At the BEEF-vdW level, Sn substituting for Si (site 2 of 3) in YFe6Si6 in P6/mmm (1 in 18) shows a density of states within about 0.4 eV of the Fermi level of 0.829 states/eV per atom, a spin polarisation near the Fermi level of -32.86 %, a net spin moment of the cell of 25.44 μB and a largest spin moment on one atom of 1.536 μB.
At the MGGAC level, TiNbC in R-3m, No. 166 shows a density of states within about 0.4 eV of the Fermi level of 0.617 states/eV per atom.
At the r2SCAN+rVV10 level, a neutral Co interstitial in MgCo in Fd-3m (24-atom cell) shows a density of states within about 0.4 eV of the Fermi level of 0.783 states/eV per atom, a spin polarisation near the Fermi level of -54.75 %, a net spin moment of the cell of 19.61 μB and a largest spin moment on one atom of 1.949 μB.
At the HSE12 level, HfPt4In in P21/m, No. 11 shows a density of states within about 0.4 eV of the Fermi level of 0.214 states/eV per atom.